Task: estimate the r2SCAN meta-GGA result for a neutral vacancy on the Co sublattice in CoPdP (cobalt palladium phosphide) in P4/nmm, #129 (in the cobalt-rich limit).
Answer: formation energy 1.14 eV

Q: What does r2SCAN meta-GGA give for a neutral vacancy on the Ge sublattice in hexagonal Mn$_{3}$Ge in P6$_{3}$/mmc, #194 (in the germanium-rich limit) (remark: ends as Mn on Ge's site beside a vacancy of Mn)?
A: The formation energy is 1.90 eV.

Task: estimate the r2SCAN meta-GGA result for a neutral vacancy on the Y sublattice in Y$_{5}$Pd$_{2}$In$_{4}$ intermetallic in Pbam, #55 (under Y-rich growth conditions, 2a site at x = 0, y = 0, z = 0).
Answer: formation energy 1.79 eV

Q: What does r2SCAN meta-GGA give for a neutral vacancy on the Ga sublattice in YGG (Y$_{3}$Ga$_{5}$O$_{12}$) (24d site (0.38, 0, 0.25), Ga-rich conditions)?
A: The formation energy is 8.93 eV.

Task: estimate the r2SCAN meta-GGA result for a neutral vacancy on the P sublattice in KSb(PO$_{4}$)$_{2}$ in R-3, #148 (in the phosphorus-rich limit).
Answer: formation energy 11.69 eV

Q: What does r2SCAN meta-GGA give for a neutral vacancy on the Pt sublattice in Tm$_{2}$Pt intermetallic in Pnma, #62 (in the platinum-rich limit)?
A: The formation energy is 4.25 eV.

Task: estimate the r2SCAN meta-GGA result for a neutral vacancy on the O sublattice in zircon (ZrSiO$_{4}$) (in the oxygen-rich limit).
Answer: formation energy 6.08 eV

Q: What does r2SCAN meta-GGA give for a neutral Se vacancy in Nb2Se in C2/m (site 4i at 0.42 0 0.81, Se-rich)?
A: The formation energy is 3.39 eV.